Calculated properties

Calculations on Mo4S7Se [Cm] (+1% uniaxial strain parallel to [010]) with r²SCAN+rVV10 yield a calculated band gap of 0.86 eV.
With r2SCAN meta-GGA, we obtain for pre-perovskite PbTiO3 [I4/m] a calculated band gap of 2.64 eV.